Relaxed structures from a DFT study of N on O's site next to a vacancy of O in LaAlO3 (R-3c)

They can include metastable forms and reference structures, such as a clean host or a free molecule. Learned potentials proposed many of the starting structures, and made any amorphous part.

A periodic cell (Al32La32NO94, charge +1), relaxed in HSE06:
159
Lattice="0 0 -13.0697 0 -12.3752 4.3566 -10.7172 6.1876 4.3566" pbc="T T T"
La -2.675 -4.582 -9.813
O -0.165 -4.637 -9.804
O -3.927 -2.448 -9.785
O -1.252 -2.164 -9.81
La -5.372 0.01 -9.788
O -2.84 0.015 -9.821
La -0.016 -0.025 -9.799
O -6.636 2.189 -9.787
O -1.177 -7.19 -9.645
Al 0 -3.078 -8.714
Al -2.701 1.549 -8.717
O -1.406 0.65 -7.676
N -3.918 -8.443 -7.581
La -5.345 -6.228 -7.605
O -2.44 -6.205 -7.62
O -4.103 -4.043 -7.634
O -1.426 -3.705 -7.635
O -5.202 -1.566 -7.603
La -2.69 -1.537 -7.618
O -6.798 0.625 -7.615
O -4.097 0.884 -7.607
O -7.903 3.102 -7.616
La -5.379 3.076 -7.621
O -9.491 5.326 -7.598
Al -5.327 -9.284 -6.529
Al -2.669 -4.639 -6.537
Al -10.711 -0.01 -6.52
Al -5.357 -0.01 -6.523
O -1.32 -10.103 -5.567
O -0.264 -7.726 -5.591
O -8.191 -3.085 -5.463
La -5.357 -3.096 -5.454
O -2.852 -3.081 -5.463
O -9.252 -0.601 -5.479
La -8.031 1.56 -5.452
O -4.003 -9.962 -5.365
O -5.541 -7.729 -5.425
La -2.771 -7.737 -5.416
O -3.935 -5.551 -5.436
O -9.287 -5.539 -5.418
O -6.61 -5.262 -5.449
O -1.246 -5.226 -5.437
O -6.594 -0.917 -5.411
O -1.251 -0.902 -5.446
O -3.927 -0.624 -5.447
La -2.688 1.535 -5.449
O -5.514 1.552 -5.444
O -9.299 3.738 -5.442
Al -0.02 -6.185 -4.373
Al -2.694 -1.551 -4.362
Al -8.054 -1.544 -4.366
Al -5.371 -6.185 -4.349
O -2.512 -9.294 -3.258
O -4.119 -7.115 -3.258
O -6.807 -6.809 -3.275
O -1.43 -6.819 -3.283
La -8.018 -4.665 -3.292
O -5.216 -4.646 -3.261
La -2.684 -4.641 -3.269
O -10.677 -4.528 -3.312
O -1.438 -2.477 -3.261
O -9.606 -2.173 -3.337
O -4.142 -2.181 -3.299
La -5.358 0.008 -3.275
O -2.539 -0.017 -3.263
La -0.006 -0.021 -3.28
La -10.682 0.076 -3.269
O -9.456 2.2 -3.26
O -6.79 2.45 -3.288
La -8.032 4.631 -3.264
O -10.553 4.654 -3.275
La -0.017 -9.289 -3.223
O -6.854 -2.486 -3.234
O -7.899 -0.017 -3.25
O -4.101 2.19 -3.231
Al -8.047 -7.72 -2.172
Al -2.681 -7.735 -2.184
Al -5.364 -3.098 -2.179
Al -8.028 1.555 -2.174
Al -10.585 -3.137 -2.086
O -0.164 -10.818 -1.121
O -3.918 -8.656 -1.07
O -6.612 -8.357 -1.095
O -1.242 -8.353 -1.103
O -8.21 -6.175 -1.093
La -5.359 -6.189 -1.085
O -2.837 -6.189 -1.093
La -0.002 -6.182 -1.096
O -6.586 -4.016 -1.056
O -1.237 -4.023 -1.053
O -9.25 -3.712 -1.079
O -3.905 -3.702 -1.119
O -0.153 -1.552 -1.095
La -7.995 -1.511 -1.072
O -5.515 -1.535 -1.109
La -2.677 -1.547 -1.098
O -9.289 0.63 -1.076
O -3.927 0.658 -1.057
O -6.605 0.92 -1.099
La -10.712 3.106 -1.083
O -8.186 3.098 -1.091
Al -5.36 -9.278 0.009
Al -0.001 -9.288 -0.015
Al -8.024 -4.651 0.015
Al -2.688 -4.644 0.002
Al -5.371 -0.011 0
Al -0.024 0.009 -0.012
O -1.431 -9.937 1.038
La -2.682 -7.756 1.042
O -4.146 -5.249 1.035
O -9.495 -0.975 1.042
O -6.814 -0.658 1.049
O -5.194 -7.738 1.09
O -6.806 -5.587 1.102
O -9.473 -5.261 1.069
O -7.863 -3.117 1.113
La -5.362 -3.093 1.091
O -2.516 -3.105 1.105
O -4.107 -0.917 1.088
O -1.432 -0.639 1.069
O -10.547 1.53 1.108
O -5.251 1.49 1.129
La -2.777 1.513 1.086
La -8.029 1.559 1.099
O -6.761 3.723 1.092
O -9.465 4.003 1.07
O -1.468 -5.606 1.151
Al -2.662 -10.835 2.174
Al -10.706 -6.181 2.164
Al -5.365 -6.176 2.158
Al -8.044 -1.559 2.169
Al -2.682 -1.54 2.173
Al -10.715 3.085 2.181
O -1.24 -11.493 3.215
O -3.903 -6.756 3.182
O -5.525 -4.622 3.24
O -8.217 0.006 3.235
La -5.336 -9.29 3.302
O -2.702 -9.277 3.289
O -6.577 -7.107 3.291
O -9.275 -6.808 3.255
La -8.023 -4.645 3.266
O -9.292 -2.462 3.276
O -6.61 -2.154 3.269
O -9.289 2.477 3.259
La -8.037 4.633 3.262
Al -2.786 -7.639 4.259
Al -8.055 1.551 4.349
Al -8.023 -7.734 4.354
Al -5.363 -3.101 4.356
O -9.475 -4.029 5.446
O -6.797 -3.727 5.424
La -8.031 -1.545 5.437
O -9.494 0.917 5.414
La -10.713 3.105 5.436
O -7.873 -6.203 5.461
O -10.568 -1.565 5.466
Al -8.025 -4.65 6.526
La -10.676 -3.142 7.531

A periodic cell (Al32La32NO94, net moment 1 μB), relaxed in HSE06:
159
Lattice="0 0 -13.0697 0 -12.3752 4.3566 -10.7172 6.1876 4.3566" pbc="T T T"
Al -0.007 -6.186 -10.886
O -1.242 -7.131 -9.794
O -0.167 -4.665 -9.761
O -1.244 -2.193 -9.839
O -2.857 -0.019 -9.792
La -0.027 -0.008 -9.83
O -6.589 2.153 -9.795
Al -2.678 1.544 -8.724
Al -8.032 1.557 -8.715
O -2.512 -6.155 -7.66
O -5.204 -1.524 -7.658
O -1.403 0.61 -7.659
O -7.869 3.125 -7.661
O -1.444 -8.633 -7.592
La -0.003 -6.191 -7.622
O -4.12 -3.993 -7.592
O -1.433 -3.669 -7.61
La -2.704 -1.551 -7.636
O -6.797 0.649 -7.589
O -4.106 0.936 -7.631
La -5.355 3.087 -7.622
O -9.48 5.29 -7.585
Al -5.362 -9.275 -6.528
Al -0.009 -9.283 -6.524
Al -8.037 -4.632 -6.528
Al -2.684 -4.64 -6.53
Al -0.076 -0.061 -6.471
Al -5.351 0.004 -6.531
Al -8.043 4.64 -6.53
O -1.255 -10.22 -5.457
O -3.918 -9.915 -5.475
O -3.921 -5.604 -5.452
O -6.6 -5.289 -5.482
O -1.236 -5.285 -5.479
O -1.263 -1.02 -5.462
O -9.278 -0.648 -5.468
O -3.914 -0.645 -5.483
O -9.277 3.68 -5.456
O -5.535 -7.757 -5.401
La -2.67 -7.74 -5.443
O -0.16 -7.749 -5.429
O -9.272 -5.583 -5.437
O -8.184 -3.118 -5.39
La -5.361 -3.093 -5.445
O -2.87 -3.138 -5.397
O -6.595 -0.939 -5.435
La -8.034 1.538 -5.449
O -5.529 1.53 -5.42
Al -5.359 -6.188 -4.357
Al -0.002 -6.2 -4.352
Al -2.689 -1.558 -4.356
Al -10.715 3.101 -4.36
Al -5.351 3.091 -4.36
Al -8.033 -1.548 -4.346
O -2.507 -9.272 -3.283
O -1.447 -6.79 -3.275
O -10.555 -4.615 -3.296
La -8.05 -4.633 -3.292
O -5.187 -4.613 -3.306
La -2.68 -4.638 -3.267
O -4.125 -2.132 -3.267
O -7.882 0.019 -3.291
La -5.355 0.011 -3.275
O -2.502 0.025 -3.311
O -6.791 2.478 -3.27
La -8.027 4.614 -3.266
O -10.519 4.717 -3.337
La -0.008 -9.305 -3.211
O -4.126 -7.098 -3.232
O -6.808 -6.764 -3.245
O -6.801 -2.452 -3.224
O -1.454 -2.462 -3.226
O -9.466 -2.163 -3.244
O -9.479 2.203 -3.225
O -4.119 2.195 -3.232
Al -2.677 -7.729 -2.175
Al -5.35 -3.085 -2.182
Al -0.002 -3.085 -2.18
Al -8.032 1.54 -2.175
La -2.621 -10.817 -1.093
N -0.079 -10.838 -1.142
O -3.918 -8.669 -1.083
O -6.597 -8.374 -1.123
O -1.249 -8.325 -1.1
La -5.332 -6.212 -1.097
O -2.856 -6.193 -1.065
O -6.576 -4.041 -1.092
O -1.231 -4.04 -1.079
O -9.297 -3.778 -1.068
O -3.908 -3.724 -1.13
O -5.528 -1.574 -1.056
La -8.049 -1.537 -1.087
La -2.669 -1.547 -1.099
O -9.277 0.6 -1.084
O -3.915 0.597 -1.092
O -6.593 0.892 -1.124
La -10.702 3.057 -1.076
La -5.354 3.087 -1.088
O -8.238 -6.21 -1.005
O -0.16 -1.573 -1.047
O -8.18 3.05 -1.044
Al -7.957 -4.617 -0.058
Al -2.685 -4.633 -0.003
Al -5.36 -0.009 -0.007
Al -8.035 4.634 -0.008
O -1.44 -9.873 1.099
O -5.209 -7.705 1.055
La -2.675 -7.732 1.089
O -6.864 -5.546 1.144
O -1.457 -5.538 1.13
O -4.15 -5.234 1.075
O -7.941 -3.128 1.088
La -5.354 -3.081 1.107
O -2.527 -3.069 1.057
La -0.006 -3.091 1.084
O -9.483 -0.908 1.125
O -4.131 -0.909 1.118
O -6.811 -0.63 1.071
O -1.444 -0.598 1.085
La -8.035 1.548 1.096
O -10.552 1.569 1.057
O -5.205 1.565 1.059
O -6.809 3.744 1.136
O -9.491 4.051 1.068
Al -2.677 -10.827 2.176
Al -5.372 -6.184 2.186
Al -8.043 -1.538 2.187
Al -2.687 -1.546 2.172
O -1.234 -11.467 3.233
O -9.246 -6.874 3.16
O -3.913 -6.827 3.229
O -6.589 -2.188 3.221
O -9.268 2.463 3.228
O -2.847 -9.305 3.305
La 0.001 -9.276 3.261
O -6.583 -7.145 3.282
O -5.513 -4.664 3.3
La -8.095 -4.631 3.297
La -2.682 -4.645 3.268
O -3.921 -2.492 3.268
O -9.254 -2.408 3.318
La -10.707 -0.003 3.274
O -8.178 0.007 3.285
La -5.363 0.001 3.27
La -8.041 4.64 3.264
Al -0.001 -12.373 4.349
Al -10.71 -3.097 4.341
Al -2.682 -7.73 4.357
Al -5.367 -3.098 4.354
La -2.686 -10.819 5.44
O -4.127 -8.328 5.447
O -7.901 -6.154 5.398
La -5.367 -6.18 5.441
La -10.709 -6.139 5.415
O -6.8 -3.692 5.446
O -10.569 -1.514 5.429
La -8.051 -1.539 5.448
O -9.478 0.95 5.445
O -9.467 -3.95 5.528

A periodic cell (Al32La32NO94, charge -1), relaxed in HSE06:
159
Lattice="0 0 -13.0697 0 -12.3752 4.3566 -10.7172 6.1876 4.3566" pbc="T T T"
O -0.168 -4.674 -9.755
O -1.245 -2.201 -9.846
O -2.863 -0.027 -9.781
Al -0.002 -3.095 -8.718
Al -2.68 1.547 -8.726
Al -8.033 1.555 -8.713
O -2.514 -6.153 -7.667
O -5.193 -1.512 -7.672
O -1.424 0.624 -7.653
O -7.869 3.13 -7.673
O -1.445 -8.625 -7.588
O -4.125 -8.316 -7.612
La -0.005 -6.186 -7.618
O -4.12 -3.989 -7.586
O -6.787 -3.673 -7.597
O -1.441 -3.682 -7.615
La -2.683 -1.543 -7.633
O -6.796 0.655 -7.586
O -9.474 0.962 -7.614
O -4.112 0.951 -7.625
O -9.478 5.296 -7.587
Al -5.359 -9.273 -6.531
Al -0.01 -9.28 -6.529
Al -8.036 -4.63 -6.531
Al -2.683 -4.641 -6.532
Al -5.35 0.004 -6.533
Al -0.016 -0.015 -6.523
Al -8.037 4.637 -6.54
O -1.256 -10.229 -5.468
O -3.919 -9.922 -5.48
O -3.921 -5.604 -5.452
O -6.597 -5.299 -5.49
O -1.236 -5.288 -5.485
O -1.261 -1.005 -5.486
O -9.278 -0.653 -5.476
O -3.919 -0.653 -5.485
O -9.279 3.679 -5.461
O -5.532 -7.766 -5.395
O -0.168 -7.755 -5.415
La -2.668 -7.74 -5.437
O -8.186 -3.128 -5.372
La -5.362 -3.093 -5.448
O -2.864 -3.14 -5.392
O -6.597 -0.953 -5.448
La -8.033 1.542 -5.444
O -5.538 1.517 -5.405
Al -5.36 -6.19 -4.358
Al -0.003 -6.197 -4.352
Al -2.682 -1.549 -4.363
Al -8.034 -1.547 -4.348
La -5.352 -9.282 -3.262
O -2.503 -9.257 -3.301
O -6.801 -6.772 -3.26
O -1.455 -6.759 -3.264
O -10.556 -4.604 -3.315
La -8.049 -4.636 -3.269
O -5.198 -4.607 -3.31
La -2.684 -4.631 -3.267
O -4.119 -2.129 -3.256
O -7.874 0.032 -3.311
La -5.354 0.012 -3.276
O -2.501 0.039 -3.325
O -6.793 2.496 -3.262
O -10.554 4.675 -3.333
O -4.125 -7.091 -3.231
O -6.8 -2.44 -3.219
O -1.445 -2.445 -3.233
O -9.473 -2.141 -3.246
O -9.48 2.2 -3.225
O -4.122 2.202 -3.223
Al -2.678 -7.727 -2.176
Al -5.362 -3.087 -2.174
Al 0 -3.084 -2.182
Al -8.032 1.543 -2.178
N -0.108 -10.851 -1.081
La -2.601 -10.823 -1.099
O -3.919 -8.684 -1.094
O -6.593 -8.386 -1.134
O -1.254 -8.328 -1.099
La -10.711 -6.184 -1.073
La -5.36 -6.196 -1.087
O -2.867 -6.201 -1.051
O -6.609 -4.043 -1.087
O -1.243 -4.047 -1.1
O -9.294 -3.767 -1.111
O -3.924 -3.735 -1.124
La -8.051 -1.557 -1.079
La -2.668 -1.547 -1.097
O -9.276 0.586 -1.096
O -3.916 0.584 -1.101
O -6.59 0.887 -1.131
La -10.704 3.085 -1.089
La -5.36 3.088 -1.095
O -8.194 -6.225 -1.043
O -5.534 -1.581 -1.042
O -0.164 -1.588 -1.031
O -8.182 3.035 -1.027
Al -5.354 -9.283 -0.003
Al -8.035 -4.652 -0.002
Al -2.685 -4.634 -0.003
Al -5.36 -0.007 -0.005
Al -0.003 0.002 -0.007
Al -8.035 4.63 -0.003
O -5.196 -7.697 1.043
O -2.517 -3.059 1.04
O -10.548 1.582 1.043
O -5.197 1.578 1.044
O -1.443 -9.843 1.13
La -8.054 -7.71 1.088
La -2.678 -7.726 1.084
O -6.797 -5.529 1.128
O -1.445 -5.528 1.126
O -4.121 -5.225 1.1
La -10.697 -3.159 1.141
O -7.918 -3.082 1.068
La -5.373 -3.094 1.101
La -0.005 -3.083 1.085
O -9.482 -0.892 1.13
O -4.133 -0.904 1.122
O -6.807 -0.602 1.087
O -1.451 -0.591 1.08
La -8.041 1.552 1.091
O -6.802 3.755 1.135
O -9.477 4.05 1.093
Al -2.677 -10.824 2.178
Al -5.363 -6.183 2.187
Al -0.003 -6.184 2.18
Al -8.042 -1.532 2.187
Al -2.684 -1.545 2.17
O -1.237 -11.475 3.228
O -9.265 -6.916 3.189
O -3.919 -6.836 3.232
La -8.123 -4.649 3.243
O -6.59 -2.189 3.223
O -9.275 2.45 3.23
O -2.859 -9.316 3.327
O -6.593 -7.149 3.265
O -1.246 -7.139 3.263
O -5.516 -4.673 3.317
La -2.684 -4.644 3.268
O -3.921 -2.504 3.257
O -9.259 -2.421 3.301
La -10.71 -0.007 3.266
O -8.185 -0.004 3.302
La -5.361 -0.002 3.269
O -6.593 2.145 3.262
La -8.044 4.643 3.263
Al -10.714 -3.093 4.349
Al -2.685 -7.732 4.36
Al -5.368 -3.097 4.354
La -2.679 -10.823 5.443
La -5.373 -6.174 5.437
La -10.705 -6.134 5.387
O -7.899 -6.143 5.384
O -10.56 -1.499 5.412
La -8.049 -1.545 5.443
O -9.462 -3.931 5.537
O -9.273 -5.592 7.623
La -10.714 -3.093 7.619

A periodic cell (Al32La32NO94, charge +1), relaxed in DD-r2SCAN (22.6% exact exchange):
159
Lattice="0 0 -13.0462 0 -12.3347 4.3487 -10.6821 6.1673 4.3487" pbc="T T T"
La -2.666 -4.57 -9.79
O -0.116 -4.622 -9.781
O -3.928 -2.408 -9.759
O -1.261 -2.195 -9.796
La -5.353 0.007 -9.769
O -2.778 0.011 -9.795
La -0.013 -0.028 -9.775
O -6.627 2.215 -9.761
O -1.185 -7.132 -9.622
Al -2.69 1.543 -8.697
O -0.013 -10.677 -7.652
N -3.887 -8.443 -7.568
La -5.33 -6.202 -7.589
O -2.465 -6.186 -7.603
O -4.069 -3.993 -7.609
O -1.402 -3.726 -7.621
O -5.229 -1.559 -7.59
La -2.679 -1.533 -7.601
O -6.759 0.66 -7.591
O -1.387 0.686 -7.645
O -4.067 0.848 -7.597
O -7.922 3.095 -7.602
La -5.358 3.069 -7.605
O -9.442 5.351 -7.573
Al -5.308 -9.255 -6.514
Al -2.657 -4.624 -6.52
Al -10.673 -0.009 -6.505
Al -5.338 -0.009 -6.508
O -0.218 -7.701 -5.574
O -1.324 -10.038 -5.537
O -9.234 -0.637 -5.475
O -4.001 -9.968 -5.363
O -5.478 -7.708 -5.406
La -2.759 -7.708 -5.402
O -9.273 -5.485 -5.402
O -3.936 -5.501 -5.42
O -6.603 -5.284 -5.444
O -1.257 -5.244 -5.428
O -8.118 -3.078 -5.444
La -5.338 -3.085 -5.441
O -2.795 -3.073 -5.445
O -6.586 -0.88 -5.394
O -1.26 -0.865 -5.426
O -3.928 -0.66 -5.442
O -5.448 1.545 -5.429
La -2.677 1.531 -5.437
La -8.002 1.554 -5.439
O -9.282 3.762 -5.422
Al -0.019 -6.163 -4.361
Al -8.027 -1.537 -4.355
Al -5.352 -6.166 -4.339
Al -2.683 -1.545 -4.35
Al -10.68 3.1 -4.346
O -2.552 -9.26 -3.251
O -6.766 -6.82 -3.27
O -1.407 -6.832 -3.276
La -7.985 -4.65 -3.281
O -5.245 -4.628 -3.256
La -2.673 -4.625 -3.259
O -9.563 -2.194 -3.332
O -4.111 -2.208 -3.293
La -5.338 0.008 -3.265
O -2.577 -0.013 -3.256
La -0.002 -0.018 -3.271
La -10.642 0.083 -3.259
O -6.75 2.408 -3.283
O -10.565 4.64 -3.267
La -8.002 4.62 -3.255
La -0.016 -9.256 -3.218
O -4.087 -7.051 -3.241
O -6.816 -2.44 -3.218
O -1.416 -2.43 -3.243
O -7.917 -0.012 -3.245
O -9.409 2.227 -3.244
O -4.069 2.221 -3.217
Al -8.018 -7.695 -2.164
Al -2.671 -7.709 -2.176
Al -5.346 -3.086 -2.171
Al -8 1.55 -2.167
Al -10.554 -3.132 -2.081
O -0.113 -10.784 -1.113
O -3.921 -8.591 -1.061
O -6.604 -8.369 -1.098
O -1.254 -8.365 -1.105
O -8.129 -6.159 -1.083
La -5.341 -6.169 -1.08
O -2.779 -6.169 -1.085
La 0 -6.163 -1.091
O -9.236 -3.74 -1.085
O -3.909 -3.728 -1.12
La -7.969 -1.508 -1.068
O -5.452 -1.532 -1.1
La -2.667 -1.543 -1.092
O -0.101 -1.547 -1.087
O -9.273 0.663 -1.067
O -3.931 0.691 -1.051
O -6.6 0.878 -1.101
La -10.677 3.096 -1.076
O -8.11 3.087 -1.084
O -6.58 -3.968 -1.047
O -1.248 -3.974 -1.043
Al -5.34 -9.248 0.012
Al -7.997 -4.635 0.018
Al -2.678 -4.629 0.006
Al -5.352 -0.009 0.003
Al -0.023 0.01 -0.009
O -1.407 -9.94 1.037
La -2.67 -7.728 1.045
O -4.114 -5.267 1.034
O -9.446 -0.933 1.049
O -6.771 -0.69 1.049
O -5.225 -7.711 1.09
O -6.766 -5.527 1.113
O -9.425 -5.281 1.063
O -7.886 -3.103 1.108
La -5.344 -3.084 1.092
O -2.555 -3.093 1.104
O -4.078 -0.877 1.098
O -1.406 -0.677 1.066
O -10.559 1.528 1.107
O -5.279 1.491 1.124
La -2.761 1.507 1.088
La -8.003 1.553 1.1
O -6.722 3.748 1.101
O -9.417 3.955 1.066
O -1.446 -5.549 1.159
Al -2.652 -10.799 2.174
Al -10.67 -6.16 2.164
Al -5.346 -6.155 2.158
Al -8.016 -1.554 2.168
Al -2.671 -1.536 2.173
Al -10.678 3.076 2.181
O -1.254 -11.493 3.209
O -9.259 -6.823 3.245
O -3.903 -6.772 3.175
O -5.457 -4.61 3.244
O -8.142 0.004 3.236
O -9.273 2.43 3.249
La -5.322 -9.26 3.297
O -2.648 -9.244 3.282
O -6.572 -7.047 3.294
La -7.997 -4.629 3.263
O -9.277 -2.417 3.277
O -6.603 -2.189 3.258
La -8.009 4.616 3.26
Al -7.996 -7.708 4.35
Al -2.774 -7.62 4.253
Al -10.681 -3.09 4.336
Al -8.026 1.546 4.345
Al -5.343 -3.091 4.351
O -9.423 -3.976 5.445
O -6.755 -3.75 5.416
La -8.002 -1.54 5.43
O -9.444 0.881 5.403
La -10.678 3.094 5.43
O -7.894 -6.18 5.452
O -10.579 -1.556 5.454
Al -7.999 -4.633 6.518
La -10.64 -3.128 7.522

A periodic cell (Al32La32NO94, net moment 1 μB), relaxed in DD-r2SCAN (22.6% exact exchange):
159
Lattice="0 0 -13.0462 0 -12.3347 4.3487 -10.6821 6.1673 4.3487" pbc="T T T"
O -1.262 -2.216 -9.815
O -2.814 -0.018 -9.776
La -0.025 -0.007 -9.812
O -6.591 2.179 -9.784
O -0.132 -4.649 -9.746
Al -2.669 1.539 -8.709
Al -8.005 1.552 -8.7
O -1.377 0.638 -7.65
O -1.416 -8.571 -7.584
O -4.09 -8.333 -7.605
La -0.002 -6.171 -7.609
O -2.539 -6.134 -7.646
O -4.083 -3.946 -7.584
O -6.754 -3.714 -7.606
O -1.405 -3.688 -7.592
O -5.221 -1.518 -7.645
La -2.695 -1.548 -7.624
O -6.751 0.681 -7.581
O -9.425 0.915 -7.607
O -4.07 0.902 -7.612
O -7.878 3.114 -7.648
La -5.337 3.077 -7.609
O -9.425 5.306 -7.578
Al -0.008 -9.252 -6.513
Al -5.345 -9.244 -6.517
Al -8.011 -4.617 -6.517
Al -2.674 -4.625 -6.519
Al -0.076 -0.059 -6.461
Al -5.334 0.004 -6.52
Al -8.016 4.625 -6.52
O -1.272 -10.154 -5.452
O -3.929 -9.916 -5.46
O -6.601 -5.304 -5.467
O -1.255 -5.3 -5.465
O -1.281 -0.986 -5.459
O -9.27 -0.678 -5.454
O -3.926 -0.677 -5.468
O -9.269 3.7 -5.453
O -5.482 -7.731 -5.392
La -2.663 -7.713 -5.434
O -0.124 -7.723 -5.42
O -3.931 -5.553 -5.447
O -9.265 -5.531 -5.433
O -8.122 -3.107 -5.382
La -5.343 -3.081 -5.436
O -2.825 -3.128 -5.389
O -6.597 -0.904 -5.432
La -8.008 1.535 -5.44
O -5.476 1.525 -5.411
Al -10.678 3.091 -4.353
Al -5.342 -6.167 -4.349
Al -0.001 -6.178 -4.345
Al -2.679 -1.553 -4.349
Al -8.006 -1.542 -4.34
O -2.534 -9.241 -3.278
O -1.418 -6.8 -3.264
O -10.555 -4.601 -3.291
La -8.021 -4.619 -3.286
O -5.205 -4.598 -3.3
La -2.67 -4.623 -3.261
O -4.088 -2.158 -3.256
O -7.891 0.019 -3.286
La -5.336 0.008 -3.269
O -2.529 0.026 -3.307
O -6.747 2.44 -3.26
La -7.997 4.595 -3.26
O -10.513 4.701 -3.33
La -0.009 -9.272 -3.208
O -4.089 -7.042 -3.232
O -6.762 -6.774 -3.236
O -6.754 -2.409 -3.224
O -1.425 -2.419 -3.227
O -9.413 -2.188 -3.236
O -9.424 2.227 -3.227
O -4.082 2.221 -3.233
Al -2.669 -7.702 -2.172
Al -5.332 -3.075 -2.178
Al -0.001 -3.075 -2.177
Al -8.006 1.536 -2.172
La -2.617 -10.781 -1.091
N -0.052 -10.805 -1.135
O -3.929 -8.609 -1.087
O -6.598 -8.379 -1.117
O -1.269 -8.328 -1.092
La -5.317 -6.188 -1.095
O -2.814 -6.172 -1.065
O -6.58 -3.993 -1.095
O -1.25 -3.993 -1.083
O -9.288 -3.797 -1.065
O -3.92 -3.744 -1.122
O -5.473 -1.567 -1.056
La -8.022 -1.528 -1.086
La -2.662 -1.54 -1.097
O -9.269 0.631 -1.089
O -3.925 0.628 -1.096
O -6.596 0.855 -1.117
La -10.67 3.051 -1.077
La -5.337 3.079 -1.086
O -8.176 -6.189 -1.005
O -0.124 -1.567 -1.048
O -8.118 3.041 -1.045
Al -7.934 -4.599 -0.059
Al -5.334 -9.254 -0.004
Al -2.677 -4.618 -0.004
Al -5.342 -0.008 -0.007
Al -8.008 4.62 -0.009
O -1.413 -9.869 1.103
O -5.226 -7.681 1.054
La -2.665 -7.707 1.087
O -6.82 -5.497 1.136
O -1.429 -5.487 1.121
O -4.114 -5.249 1.076
O -7.948 -3.117 1.084
La -5.334 -3.071 1.103
O -2.554 -3.06 1.056
La -0.004 -3.081 1.081
O -9.425 -0.868 1.115
O -4.093 -0.873 1.11
O -6.764 -0.661 1.074
O -1.416 -0.63 1.087
La -8.009 1.543 1.093
O -10.553 1.564 1.054
O -5.222 1.56 1.057
O -6.763 3.765 1.127
O -9.435 4.003 1.07
Al -2.668 -10.791 2.171
Al -5.354 -6.164 2.182
Al -0.006 -6.165 2.179
Al -8.017 -1.533 2.183
Al -2.677 -1.54 2.168
O -1.254 -11.463 3.231
O -9.239 -6.884 3.159
O -3.923 -6.838 3.228
O -6.593 -2.215 3.222
O -9.261 2.421 3.227
O -2.804 -9.274 3.299
La -0.001 -9.244 3.255
O -6.584 -7.087 3.271
O -1.26 -7.075 3.264
La -8.066 -4.614 3.29
O -5.456 -4.647 3.291
La -2.675 -4.629 3.262
O -9.249 -2.367 3.303
O -3.931 -2.45 3.257
La -10.674 -0.002 3.268
O -8.115 0.006 3.28
La -5.346 0.003 3.263
La -8.016 4.627 3.257
Al -0.001 -12.332 4.341
Al -2.672 -7.705 4.349
Al -10.675 -3.085 4.334
Al -5.349 -3.087 4.345
La -2.675 -10.785 5.43
La -5.347 -6.161 5.432
La -10.674 -6.122 5.405
O -7.909 -6.135 5.39
O -10.567 -1.508 5.419
La -8.022 -1.535 5.438
O -9.413 -3.904 5.511
